Task: estimate the WC result for P2ScY2Zr in No. 71 (under biaxial strain of -1.6% in the (001) plane).
Answer: density of electronic states g(E) within roughly 0.2 eV on either side of the Fermi level 1.066 states/eV per atom, strain energy 5.939 meV/atom and mean in-plane stress σ∥ (positive = tensile) -3.437 GPa

Task: estimate the r²SCAN result for InNi6Ti in No. 123 (at the lattice parameters of VNi6In).
Answer: density of electronic states g(E) within roughly 0.2 eV on either side of the Fermi level 0.779 states/eV per atom